DFT results

| formula | space group | method | result |
|---|---|---|---|
| V$_{2}$PaLi$_{3}$S$_{6}$ | C2/m | r2SCAN | sizes of spin moments (with spin-orbit coupling, V) 2.22 μB |
| Ba3AcIr2O9 | P63/mmc | r2SCAN | sizes of spin moments (with spin-orbit coupling, Ir) 0.18 μB; net spin moment (with spin-orbit coupling) 0.92 μB per formula unit |